{"compound": "CsRbIBr", "space_group": "Imm2", "method": "r²SCAN+D3(BJ)", "remark": "doubtful: it includes the strain energy of another functional's geometry", "E_mix (ref. CsRbBr₂ and CsRbI₂, both P-6m2) [meV atom⁻¹]": 9.395}